DFT results

We ran r2SCAN on r2SCAN+rVV10 geometries on reacted O3 (turned into CH3O3 (with CH3 from the slab, on Si)) on α-cristobalite SiO2(101) slab terminated by 2.4 Me3SiO and 2.4 OH groups per nm² of surface (adsorbate coverage of 0.61 per nm²) (remark: one of several forms of this termination; other products may be lower) and found that its change in vacuum level on adsorption (after minus before) is 0.06 eV.